We ran PBE+D3(BJ) on molybdenite (MoS2) [P6_3/mmc] (under +1% of biaxial strain in the (0001) plane) and found that its computed maximum gap around the Fermi energy is 0.757 eV and its computed energy separation between the highest filled and lowest empty states is 0.757 eV.